alpha-cristobalite SiO₂ (101) surface, single silanol coverage 4.9 /nm², reaction O-AlEt2* → O-Al(CH2CH2)* + C2H6 (hydrogen transfer between ligands; following O-H* + AlEt3 → O-AlEt2* + C2H6; the grafted Al is bonded to one O and one OH of the surface), 1.63 nm² surface cell by r2SCAN+rVV10 -> Bader charge on the reacting Al atom in the transition state 2.52 e, Bader charge on the reacting H atom in the transition state 0.09 e
gaseous ZrCl2(NEtMe)⁻, singlet, anion of: dichloro(ethylmethylamido)zirconium by r2SCAN-D4//ωB97X-D3(BJ) -> ΔE_elec(triplet − singlet) 0.00 eV